Crystal  Case  Functional  Remark  Energy of the heaped or upright form less the flat-lying form [eV]
Ti 4-mer on Si(111) with a complete CH3 termination of one CH3 on every top Si atom  unreacted with the surface  rev-vdW-DF2  the same calculation in r2SCAN+rVV10 missed its lab check; a much lower form may have been missed; rests on an intact structure that is metastable against reacting with the surface; the flat form may be barely stable, or a saddle  -2.56
Ru_4 cluster on TiN(111) with O at 100% of the next-layer N sites  unreacted with the surface  RPBE  the same calculation in r2SCAN+rVV10 missed its lab check; its magnetic state differs between methods; an idealized termination  0.32
a 2-atom Ir cluster on bare rutile TiO2(110)  unreacted with the surface  r2SCAN+rVV10  this method missed its lab check; depends on the slab's thickness  1.41
supported Mo cluster of 3 atoms on α-SiO2(101) (cristobalite) with 4.9 single SiOH/nm²  unreacted with the surface  rev-vdW-DF2  the same calculation in r2SCAN+rVV10 missed its lab check; rests on an intact structure that is metastable against reacting with the surface; the flat form isn't level  0.21
a 6-atom Al cluster on monolayer MoS2  unreacted with the surface  HSE06+D3(BJ)//r2SCAN+rVV10  the same calculation in r2SCAN+rVV10 missed its lab check; a larger cell may hold a lower, longer shape  -0.36
Pd_2 on monolayer h-BN  unreacted with the surface  r2SCAN+rVV10  this method missed its lab check  0.62
W_5 supported on hydroxylated α-Al2O3 (0001) with 15.3 bridging OH/nm²  unreacted with the surface  r2SCAN+rVV10  this method missed its lab check; may include a change of the surface itself; rests on an intact structure that is metastable against reacting with the surface  -4.41
Co_6 cluster on the clean m-HfO2(-111) surface  unreacted with the surface  HSE06+D3(BJ)//r2SCAN+rVV10  the same calculation in r2SCAN+rVV10 missed its lab check; the program warned about an electronic state; the flat form isn't level  0.07
molybdenum cluster containing 5 atoms, supported on silver(111)  unreacted with the surface  r2SCAN+rVV10  this method missed its lab check; rests on an intact structure that is metastable against reacting with the surface; the program warned about an electronic state  -0.53
a 2-atom Cu cluster on bare Ge(100), with buckled dimers (p(2×2))  unreacted with the surface  rev-vdW-DF2  the same calculation in r2SCAN+rVV10 missed its lab check; an atom lies within the surface  0.39
Rh3 cluster adsorbed on clean TaC(100)  unreacted with the surface  r2SCAN+rVV10  this method missed its lab check  1.97
Ag_2/graphene  unreacted with the surface  r2SCAN+rVV10  this method missed its lab check  -0.13
3-atom Cu cluster on Ru(0001), with a full layer of H in fcc hollows  unreacted with the surface  r2SCAN+rVV10  this method missed its lab check  0.93
Rh6 on θ-TaN(0001) terminated by a full NH layer in place of the next N  unreacted with the surface  PBEsol  the same calculation in r2SCAN+rVV10 missed its lab check; a lower flat form between the capping groups may have been missed; rests on an intact structure that is metastable against reacting with the surface; the program warned about an electronic state; an idealized termination; the flat form isn't level  -3.10
Au2 cluster adsorbed on monolayer WSe2  unreacted with the surface  PBEsol  the same calculation in r2SCAN+rVV10 missed its lab check  -0.31
a 5-atom Ag cluster on Pt(111)  unreacted with the surface  RPBE  the same calculation in r2SCAN+rVV10 missed its lab check  0.43
Ag5 cluster adsorbed on monolayer WS2  unreacted with the surface  r2SCAN+rVV10  this method missed its lab check; the program warned about an electronic state; the flat form isn't level  0.07
a 5-atom Mo cluster on Al(111)  unreacted with the surface  PBEsol  the same calculation in r2SCAN+rVV10 missed its lab check; rests on an intact structure that is metastable against reacting with the surface  0.02